DFT results

PET-OMAD-S (machine-learned potential) predicts that MgCuZn in #107 has an elastic constant C44 of 67.14 GPa, a Poisson's ratio (Hill average) of 0.294, a longitudinal speed of sound in a polycrystal of 4.582 km/s, a transverse speed of sound in a polycrystal of 2.473 km/s and an elastic Debye temperature of 336.0 K. LDA predicts that AgPdSn2 in #123 (remark: doubtful: it relaxed to a cell whose proportions differ from the given one's by over 8%) has a formation energy of -0.1 eV/atom. MACE-MPA-0 (machine-learned potential) gives BaPt2Cd2 in #139 (at 3 GPa) (remark: without LO-TO splitting) a highest zone-center phonon frequency of 140 cm-1. PET-OMat-S (machine-learned potential) gives Cs2AuH5 in #107 a shear modulus (Hill average) of 4.48 GPa, a Young's modulus (Hill average) of 11.75 GPa, an elastic constant C11 of 14.63 GPa, an elastic constant C12 of 7.30 GPa, an elastic constant C13 of 7.85 GPa and an elastic constant C33 of 17.83 GPa. r2SCAN+rVV10 predicts that GaAl2InAs2PSb in Pm has a mean electron effective mass of 0.08 m_e. SCAN+rVV10 predicts that BaSrIn2N2 in #74 has a density of states within about 0.4 eV of the Fermi level of 0.200 states/eV per atom. r2SCAN predicts that TaSi in #109 (at the lattice parameters of TaAs) (remark: without LO-TO splitting) has a highest zone-center phonon frequency of 368 cm-1. r2SCAN gives CaAl2Te4 in P4/nbm (+1% biaxial strain in the (001) plane) a static dielectric constant of 14. WC gives Be2TeO in P-4m2 a density of states within about 0.4 eV of the Fermi level of 0.142 states/eV per atom. PET-OMat-S (machine-learned potential) gives Ru2O5 in #12 a shear modulus (Hill average) of 49.67 GPa, a Young's modulus (Hill average) of 130.0 GPa, a Poisson's ratio (Hill average) of 0.308, a longitudinal speed of sound in a polycrystal of 5.893 km/s, a transverse speed of sound in a polycrystal of 3.102 km/s and an elastic Debye temperature of 439.6 K. r2SCAN gives Ti3Pt3GeSi2 in Imm2 a hole mass (harmonic mean over directions) of 0.675 m_e. PBEsol predicts that ScInO3 in Pna21 has a transverse speed of sound in a polycrystal of 3.608 km/s and an elastic Debye temperature of 529.0 K. LDA gives HfMoSe2Te2 in P-6m2 a formation energy of -0.6 eV/atom. PBEsol predicts that Hg6ZnS2Se5 in #160 (remark: without LO-TO splitting) has a highest zone-center phonon frequency of 259 cm-1. mBEEF gives beta1-Cu3Al in Fm-3m (+1% uniaxial strain along [001]) (remark: doubtful: the k-mesh, or the interpolation on it, may be too coarse) an energy relative to the unstrained cell of 0.176 meV/atom and a uniaxial stress, positive in tension of -0.013 GPa. mBEEF gives Al2Ga2N2AsSb in #25 a density of states within about 0.4 eV of the Fermi level of 0.142 states/eV per atom.